First-principles data

r2SCAN molecular dynamics predicts that one impact of a neutral 25 eV Ar atom on α-quartz SiO2(0001) with 9.7 geminal silanols per nm², after 9.7 exchanges per nm² of OH for F (incident along the normal, aimed at a point 0.1 Å from the highest Si atom, on a line that passes 0.91 Å from F 1.3 Å above the top and 0.10 Å from Si at the top, slab at 0 K, depths below the host's highest atom, negative above it) (remark: the total energy wasn't well conserved; one trajectory, not a mean) has a kinetic energy of the projectile (at 1.2 fs) of 25.00 eV, a kinetic energy of the projectile (at 7.1 fs) of 24.87 eV, a kinetic energy of the projectile (at 13 fs) of 23.46 eV, a kinetic energy of the projectile (at 20.4 fs) of 15.19 eV, a kinetic energy of the projectile (at 29.8 fs) of 8.00 eV and a kinetic energy of the projectile (at 44.2 fs) of 2.17 eV.

r2SCAN on HSE06 geometries predicts that a Sn–O defect pair (Sn<sub>Hf</sub>–O<sub>i</sub>) in baddeleyite-type HfO<sub>2</sub> (charge -1, spin 1/2, about C1 symmetry, nucleus: O with 3 Hf at 2.04 to 2.14 Å, 2.5 Å from the atom with the most spin) (remark: this charge is never the stable one) has a quadrupole coupling eQVzz/h of ¹⁷O of 0.83 MHz and a net spin on the atom (in its Voronoi cell) of 0.041 electrons.